Calculated properties

Within PBEsol, a neutral nickel antisite on the chromium site in Ag2NiCr2Se6 (C2/m, No. 12) (cell size N_atoms = 33) is found to have an average DOS within approximately ±0.4 eV of the Fermi level of 0.457 states/eV per atom, a spin polarisation near the Fermi level of 4.21 %, a net spin magnetization integrated over the cell of 2.71 Bohr magnetons and a highest spin moment of any atom of 2.700 Bohr magnetons.
The (010) surface of Pt6Ge3Si (Amm2) (7.0 Å film) was studied in HSE03, where its average DOS within approximately ±0.2 eV of the Fermi level equals 0.415 states/eV per atom.
Within PBEsol, Rb2Na4AsP (Pmm2, No. 25) is found to have a Hill shear modulus of 9.20 GPa, a Young's modulus (Voigt–Reuss–Hill average) of 23.21 GPa, a highest Γ-point phonon frequency of the simulation cell of 217.3 cm⁻¹, a RbNa2P–RbNa2As mixing energy (Pmmn endmembers as reference) of 0.850 meV per atom, a Hill-averaged Poisson ratio of 0.261 and a v_L (polycrystal) of 3.353 km s⁻¹.
The (001) surface of FePdSb4 (P21/c) (12.8 Å film) was studied in PBEsol, where its WF equals 4.2 eV.
KMgAgSe2 (P2/c, No. 13) was studied in r2SCAN, where its cell volume per atom equals 28 Å³ per atom.
Within r2SCAN+rVV10, the (100) surface of NaAlI4 (I-4) (7.1 Å film) (remark: doubtful: it includes the strain energy of another functional's geometry) is found to have a surface energy per unit area of 0.1 J m⁻².
A (001)-oriented film of Au6Cu5In (~13 Å thick ({110} of the parent cubic lattice), outermost Au replaced by Ni) was studied in r2SCAN, where its average DOS within approximately ±0.2 eV of the Fermi level equals 0.448 states/eV per atom.
Within LDA, the (1 0 0) facet of MgMnP (P4/nmm, No. 129) (9.3 Å thick) is found to have a WF of 4.4 eV.
Rh2PtNi (P4/mmm) was studied in PBEsol+DMFT, where its maximum long-time d-shell magnetic moment in the paramagnetic phase equals 0.372 Bohr magnetons and its highest instantaneous on-site magnetic moment of the d electrons equals 1.290 Bohr magnetons.
Within MACE-MPA-0 (machine-learned potential), the (0 1 0) facet of CoPdAu2Sn4 (C2/m, No. 12) (6.2 Å thick) is found to have a surface energy per unit area of 0.8 J m⁻².
The (11-20) facet of KInSbH (R3m, No. 160) (13.6 Å thick) was studied in PBEsol, where its surface energy per unit area equals 0.4 J m⁻².
The (1 1 0) facet of Ti2WAl (Fm-3m, No. 225) (11.1 Å thick) was studied in AM05 (remark: doubtful: it includes the strain energy of another functional's geometry), where its surface energy per unit area equals 2.5 J m⁻².
The (1 1 0) facet of Ti5Ni3 (P4/mmm, No. 123) (10.5 Å thick) was studied in HSE06, where its computed band gap equals 0.0 eV.
Ta2TiC3 (Pmmm) was studied in r2SCAN, where its a-axis lattice constant equals 3.128 Å, its lattice constant b equals 4.425 Å and its unit-cell parameter c equals 9.371 Å.
Within r2SCAN, Cr2Co (I4/mmm) is found to have an a-axis lattice constant of 2.423 Å, a unit-cell parameter c of 11.12 Å, a ρ of 8.286 g/cc, a mean distance to the closest neighbouring atom of 2.423 Å and a minimum nearest-neighbour distance of 2.423 Å.
The (100) surface of SrPdIn4 (P21/m) (4.4 Å film) was studied in r2SCAN, where its WF equals 3.7 eV.